Formula	Case	Functional	Remark	Result
interstitial H2 molecule in amorphous In-Ga-Zn oxide (In:Ga:Zn = 3:2:1)	mean over sites beside voids	HSE06 (relaxed in HSE06) + transition-state theory with r2SCAN prefactors	a learned potential made the glass; not checked against measurements	log10 of the per-second rate of H2 relocation over the lowest barrier, 0 charge state, 100 °C -0.6; log10 of the per-second rate of H2 relocation over the lowest barrier, 0 charge state, 250 °C 3.2; log10 of the per-second rate of H2 relocation over the lowest barrier, 0 charge state, 400 °C 5.2
hydrogen interstitial (H_i) in amorphous Sn-Zn oxide with Sn:Zn = 1:2	per-site values, averaged	HSE06 (relaxed in HSE06) + transition-state theory with r2SCAN prefactors	a learned potential made the glass; not checked against measurements; leaves out hops that are too fast for the theory, which lowers the mean	log10(rate/s⁻¹) at T = 100 °C, Grotthuss-type proton hop from O to O with the lowest barrier, charge +1 5.6; log10(rate/s⁻¹) at T = 250 °C, Grotthuss-type proton hop from O to O with the lowest barrier, charge +1 7.8; log10(rate/s⁻¹) at T = 400 °C, Grotthuss-type proton hop from O to O with the lowest barrier, charge +1 8.9
H at an interstitial site in amorphous Ga-Sn-Zn oxide (Ga:Sn:Zn = 1:2:4 at. ratio)	per-site values, averaged	r2SCAN + transition-state theory	a learned potential made the glass; not checked against measurements	log10(rate/s⁻¹) at T = 100 °C, Grotthuss-type proton hop from O to O with the lowest barrier, charge +1 4.6; log10(rate/s⁻¹) at T = 250 °C, Grotthuss-type proton hop from O to O with the lowest barrier, charge +1 7.0; log10(rate/s⁻¹) at T = 400 °C, Grotthuss-type proton hop from O to O with the lowest barrier, charge +1 8.4
hydrogen interstitial (H_i) in amorphous In-Sb oxide with In:Sb = 5:1	per-site values, averaged	HSE06 + transition-state theory with r2SCAN prefactors	a learned potential made the glass; not checked against measurements	log10(rate/s⁻¹) at T = 100 °C, Grotthuss-type proton hop from O to O with the lowest barrier, charge +1 4.9; log10(rate/s⁻¹) at T = 250 °C, Grotthuss-type proton hop from O to O with the lowest barrier, charge +1 7.2; log10(rate/s⁻¹) at T = 400 °C, Grotthuss-type proton hop from O to O with the lowest barrier, charge +1 8.4
F at an interstitial site in amorphous In-Ga-Zn oxide (In:Ga:Zn = 1:1:4 at. ratio)	per-site values, averaged	HSE06 (relaxed in HSE06) + transition-state theory with r2SCAN prefactors	a learned potential made the glass; not checked against measurements; a lower hop is often missed; one hop doesn't show how mobile it is	log10 ν for the lowest-barrier F move to another site, ν in s⁻¹, q = -1, at 100 °C 1.8; log10 ν for the lowest-barrier F move to another site, ν in s⁻¹, q = -1, at 250 °C 4.9; log10 ν for the lowest-barrier F move to another site, ν in s⁻¹, q = -1, at 400 °C 6.6
F at an interstitial site in amorphous In-Ga-Zn oxide (In:Ga:Zn = 1:3:2 at. ratio)	per-site values, averaged	HISS + transition-state theory with r2SCAN prefactors	a learned potential made the glass; not checked against measurements; a lower hop is often missed; one hop doesn't show how mobile it is	log10 ν for the lowest-barrier F move to another site, ν in s⁻¹, q = -1, at 100 °C -4.0; log10 ν for the lowest-barrier F move to another site, ν in s⁻¹, q = -1, at 250 °C 0.9; log10 ν for the lowest-barrier F move to another site, ν in s⁻¹, q = -1, at 400 °C 3.6
an O vacancy in amorphous In-Ga-Zn oxide (In:Ga:Zn = 2:1:3)	mean over sites	DD-PBE0 + transition-state theory with r2SCAN prefactors	a learned potential made the glass; not checked against measurements	log10 of the vacancy jump rate in Hz at 100 °C, lowest-barrier jump, charge state +2 4.5; log10 of the vacancy jump rate in Hz at 250 °C, lowest-barrier jump, charge state +2 6.9
one Cl atom replacing one O atom in amorphous In-Ga-Zn oxide (In:Ga:Zn atomic ratio 2:1:1)	per-site values, averaged	DD-PBE0 + transition-state theory with r2SCAN prefactors	a learned potential made the glass; not checked against measurements; a lower hop is often missed; one hop doesn't show how mobile it is	log10 ν for the lowest-barrier Cl move to another site, ν in s⁻¹, q = +1, at 100 °C -10.8; log10 ν for the lowest-barrier Cl move to another site, ν in s⁻¹, q = +1, at 250 °C -4.0; log10 ν for the lowest-barrier Cl move to another site, ν in s⁻¹, q = +1, at 400 °C -0.3
an O vacancy in amorphous In-Si-Zn oxide (In:Si:Zn = 3:1:2)	mean over sites	HISS + transition-state theory with r2SCAN prefactors	a learned potential made the glass; not checked against measurements; in r2SCAN it would probably ionise first at most sites; a larger cell would probably lower r2SCAN's barrier at most sites	log10 of the vacancy jump rate in Hz at 100 °C, lowest-barrier jump, charge state 0 -12.9; log10 of the vacancy jump rate in Hz at 250 °C, lowest-barrier jump, charge state 0 -5.2; log10 of the vacancy jump rate in Hz at 400 °C, lowest-barrier jump, charge state 0 -1.0
interstitial N2 in amorphous In-Ga-O (In:Ga = 1:5)	mean over sites beside voids	HSE06 + transition-state theory with r2SCAN prefactors	a learned potential made the glass; not checked against measurements; a lower hop is often missed; one hop doesn't show how mobile it is	log10 of the per-second rate of N2 relocation over the lowest barrier, 0 charge state, 100 °C -14.9; log10 of the per-second rate of N2 relocation over the lowest barrier, 0 charge state, 250 °C -7.2; log10 of the per-second rate of N2 relocation over the lowest barrier, 0 charge state, 400 °C -2.9
interstitial O in amorphous In-Ga oxide (In:Ga = 3:1)	mean over sites	DD-PBE0 + transition-state theory with r2SCAN prefactors	a learned potential made the glass; not checked against measurements; it may sooner change its charge at most sites; a lower hop is often missed	log10(rate/s⁻¹) of O-O bond migration to a new O pair, lowest barrier, q = 0, T = 100 °C -6.3; log10(rate/s⁻¹) of O-O bond migration to a new O pair, lowest barrier, q = 0, T = 250 °C -0.6; log10(rate/s⁻¹) of O-O bond migration to a new O pair, lowest barrier, q = 0, T = 400 °C 2.5
hydrogen interstitial (H_i) in amorphous Sn-Zn oxide with Sn:Zn = 1:1	per-site values, averaged	HISS + transition-state theory with r2SCAN prefactors	a learned potential made the glass; not checked against measurements; only 5 of 18 sites gave a value; in r2SCAN it would probably ionise first at most sites; a larger cell would probably lower r2SCAN's barrier at some sites	log10 k_hop(100 °C) in s⁻¹, minimum-E_a transfer of H from a metal cation to a lattice oxygen giving OH, charge state -1 1.5; log10 k_hop(250 °C) in s⁻¹, minimum-E_a transfer of H from a metal cation to a lattice oxygen giving OH, charge state -1 4.9; log10 k_hop(400 °C) in s⁻¹, minimum-E_a transfer of H from a metal cation to a lattice oxygen giving OH, charge state -1 6.8